* TlBO3 in R-3c: DFT (PBEsol) formation enthalpy -1.59 eV per atom
* Ta4HfN4 in I4/m: PET-OMAD-S (machine-learned potential) formation enthalpy -1.23 eV per atom
* Pt12VTa3 in Fmm2: DFT (r2SCAN) formation enthalpy -0.69 eV per atom
* Zn2Sc6CS in C2/m: DFT (PBEsol) formation enthalpy -0.69 eV per atom